| Crystal | Symmetry | Case | Method | Result | experimental value |
|---|---|---|---|---|---|
| trigonal ordered Sn0.25Si0.75 | P3m1, No. 156 | - | r²SCAN | lattice parameter a 4.033 Å; cell parameter along the c axis 13.32 Å; crystal density 3.592 g/cm³; mean nearest-neighbour distance 2.417 Å | - |
| trigonal Cu2GaInO4 | P-3m1, No. 164 | (10-10)-plane biaxial strain: +0.8% | PET-OMat-S (machine-learned potential) | cell volume per atom 12.9 A^3/atom | - |
| D022 titanium trialuminide | I4/mmm, No. 139 | - | PBEsol | bulk resistivity × MFP, basal plane 14.10 10⁻¹⁶ Ω m²; ρ_0 × λ (∥ c) 15.16 10⁻¹⁶ Ω m² | - |
| orthorhombic AuCdGe2Sc2 | Pmm2, No. 25 | - | PBEsol | crystal density 8.198 g/cm³; mean nearest-neighbour distance 2.691 Å; lattice parameter a 3.217 Å; lattice constant b 4.438 Å; cell parameter along the c axis 7.728 Å; average of the 3 shortest interatomic distances from the Cd site 2.598 Å | - |
| wurtzite AlN | P63mc | -1.5% biaxial strain in the (0001) plane | MEAM (force field) | lowest Γ-point phonon frequency excluding acoustic modes (imaginary reported as negative) 175.6 cm⁻¹ | - |
| WO3 | Pm-3m | +1% biaxial strain in the (001) plane | HSE06@PBE | calculated minimum direct band gap 3.177 eV | unstrained WO3 (P21/c): smallest direct gap 3.5 eV (direct optical gap, photoelectrochemical) |
| monoclinic NiPtSi4Ti2 | Pm, No. 6 | - | revPBE | calculated VBM–CBM gap 0.00 eV | - |
| orthorhombic ordered SnS0.5Se0.5 | Amm2, No. 38 | - | LDA | electron effective mass m* 0.20 m₀ | - |